Computed values

At the LDA level, Pb3HgS4 (space group R-3m) shows a formation enthalpy of -0.6 eV/atom. At the SevenNet-0 (machine-learned potential) level, half-Heusler LaPtBi (space group F-43m) shows a formation enthalpy of -1.1 eV/atom. According to LDA, MgPbAs2 (space group P3m1) has a formation enthalpy of -0.1 eV/atom. At the LDA level, ZnSc<sub>2</sub>O<sub>4</sub> spinel shows a formation enthalpy of -3.3 eV/atom. At the PET-OMat-S (machine-learned potential) level, MgSnAs<sub>2</sub> (space group Ima2, No. 46) (remark: doubtful: it relaxed to a cell whose proportions differ from the given one's by over 8%) shows a formation enthalpy of -0.1 eV/atom. At the PBE level, Y<sub>3</sub>Si<sub>2</sub>F (space group P-4m2, No. 115) (remark: doubtful: it includes the strain energy of another functional's geometry) shows a formation enthalpy of -1.1 eV/atom. According to rSCAN, NiCuSi<sub>2</sub> (space group Pmn2<sub>1</sub>, No. 31) (remark: doubtful: it includes the strain energy of another functional's geometry) has a formation enthalpy of -0.1 eV/atom. According to PET-OMat-S (machine-learned potential), CdHgZnSe<sub>3</sub> (space group C222, No. 21) has a formation enthalpy of -0.5 eV/atom. According to AM05, CuGaBTe<sub>4</sub> (space group I-4, No. 82) has a formation enthalpy of 0.0 eV/atom. According to PBE, MoCrTe<sub>6</sub> (space group Fm-3m, No. 225) has a formation enthalpy of 0.4 eV/atom. According to r2SCAN, YAlN2 (space group P4/mmm) has a formation enthalpy of -1.2 eV/atom. At the PBEsol level, Sr<sub>2</sub>BiNbO<sub>6</sub> (space group P4/mmm, No. 123) (remark: doubtful: it includes the strain energy of another functional's geometry) shows a formation enthalpy of -2.4 eV/atom.